interstitial F in amorphous InGaZnO4 (cooled at 270 K/ps), at a site where it rests at charge -1 as a fluoride ion, with F bonded to Zn at 1.99 Å, In at 2.09 Å, Zn at 2.36 Å, Fermi level at the conduction band minimum, against ½F2 / HSE06 (relaxed in HSE06) (remark: a learned potential made the glass; not checked against measurements; one site in one model) / defect formation energy E^f[X^q] for q = -1: -3.17 eV
bare α-Al2O3 (1-102) substrate, surface Al atom (bonded to 6 O; 1.7 Å below the surface's top heavy atom; one of 10 alike) / PBEsol ΔSCF on r2SCAN+rVV10 geometries / Al 2p3/2 binding energy shift relative to the substrate peak: 0.20 eV
bare (0001) face of ruthenium, dichlorobis(cyclopentadienyl)hafnium adsorbed on a full inhibitor layer of aniline (bound by aniline → C6H6N* + ½ H2; 1.9 per nm²), less one molecule per cell,, 1.57 nm² cell / optB88-vdW//r2SCAN+rVV10 (remark: not checked against measurements) / adsorption energy of the intact molecule, negative when bound: -1.39 eV
gaseous SiMe2(tBu), name: (tert-butyl)dimethylsilicon / ωB97M-V without VV10//ωB97X-D3(BJ) (remark: not checked against measurements) / α_iso (static, electronic): 16.2 Å3
(2,4-dimethylpentadienyl)(ethylcyclopentadienyl)ruthenium adsorbed on amorphous SiO2 with 4.1 OH per nm², coverage 0.69 per nm², intact / rev-vdW-DF2//r2SCAN+rVV10 (remark: the same calculation in r2SCAN+rVV10 missed its lab check; one small patch, and a learned potential made the glass; the surface is metastable, as it has a lower form) / ΔE_ads (negative means binding): -1.12 eV
amorphous ternary oxide containing indium and zinc in a mole ratio of 2 to 1, O atom (bonded to 1 In and 3 Zn; to 1 In and 2 Zn without the defect; 3.68 Å from the defect) at an O vacancy (charge +2; the missing O was bonded to 3 In and 1 Zn; nearest metals In at 2.1 Å, In at 2.2 Å, Zn at 2.3 Å, In at 2.7 Å and Zn at 3.2 Å) / r²SCAN (remark: not checked against measurements; a learned potential made the glass; includes a lasting rearrangement of the glass; without the cell's charged background, about 0.2 eV higher per unit of positive charge; with the core hole its sign may differ) / initial-state chemical shift of the O 1s binding energy from its mean in the defect-free film: -0.07 eV / O 1s binding energy shift without final-state effects, relative to the same atom in the absence of the defect: 0.34 eV
clean Si(100)-p(2×2) surface with asymmetric dimers, C atom (bonded to H, N and 2 C; one of 2 alike) of intact adsorbed SiH3(NiPr2), coverage 0.85 per nm² / PBEsol ΔSCF on r2SCAN+rVV10 geometries (remark: its lab check passed, but had no case like this; at best metastable, as a reacted form is lower) / C 1s core-level binding energy (CLBE, from the surface's pre-adsorption vacuum level, aligned to one measured peak): 291.14 eV
aqueous cleavage of the Si-O bond of Si(OH)2(O⁻)-OSiH3 (a cluster model of SiO2 in an alkali) by H3PO4, 3 further explicit waters, etchant at 1 mol/L, associative path / ωB97M-V/SMD//B3LYP-D4 (remark: this method missed its lab check) / free energy of the pre-reaction complex with respect to the isolated reactants at 25 °C: -60.8 kJ/mol / relative Gibbs energy of TS1 (Si-O formation, 25 °C, separated reactants taken as zero): -26.0 kJ/mol / ΔG(separated reactants → intermediate adduct) at 25 °C: -26.5 kJ/mol / ΔG_TS2 (Si-O breaking + H transfer, T = 25 °C, relative to the free reactants): 3.3 kJ/mol / relative Gibbs energy of the post-reaction complex (25 °C, separated reactants as zero): -45.1 kJ/mol